{"compound": "B1 Bi1 O3", "space_group": "Cc", "method": "r²SCAN", "modulus of elasticity in shear [GPa]": 39, "elastic modulus (E) [GPa]": 100}
{"compound": "La2 Sn1 Te2", "space_group": "P4/nmm", "method": "r²SCAN", "magnetization M [μB per atom]": 0.00}
{"compound": "As2 Cs3 Er1 (332)", "space_group": "Ia-3", "method": "r²SCAN", "remark": "perhaps lowered by a distortion", "surface energy [J m-2]": 0.30}
{"compound": "beta-Sb2O3", "experiment": "optical gap 3.3 eV (orthorhombic)", "method": "G0W0 with spin-orbit coupling", "calculated energy gap [eV]": 3.50}
{"compound": "Al1 F20 H7 Li1 N4 Sc7", "space_group": "P1", "method": "r²SCAN", "ρ_calc [g/cm3]": 2.85, "energy relative to the most stable decomposition products [meV/atom]": 50, "cohesive energy of the solid [eV per atom]": 5.21}
{"compound": "Ga1 Hf2 O8 Ta1", "space_group": "Imm2", "method": "r²SCAN", "ρ_calc [g/cm3]": 8.68, "energy relative to the most stable decomposition products [meV/atom]": 57, "cohesive energy of the solid [eV per atom]": 7.04}
{"compound": "Rb5Na2Ag8V5O20", "space_group": "I-4", "method": "HSE06", "calculated energy gap [eV]": 3.02}
{"compound": "B2 Ni1 Rh1 W2 (011)", "space_group": "Pmn2_1", "system": "NSP calculation", "method": "r²SCAN", "surface energy [J m-2]": 3.07}
{"compound": "N1 Tc3", "space_group": "P-6m2", "method": "r²SCAN", "ρ_calc [g/cm3]": 10.72, "energy relative to the most stable decomposition products [meV/atom]": -42, "cohesive energy of the solid [eV per atom]": 6.09, "N(E_F) [per eV per atom]": 0.50}
{"compound": "CdZnIn4Se4S4", "space_group": "F-43m", "system": "(100) surface", "method": "r2SCAN+rVV10", "surface energy [J m-2]": 0.54}
{"compound": "Al1 Au3 Re1 Si1", "space_group": "P4/nmm", "method": "r²SCAN", "K_0 [GPa]": 178}
{"compound": "Al1 Fe3 Mn1", "space_group": "P2_1/c", "method": "r²SCAN", "magnetization M [μB per atom]": 2.17}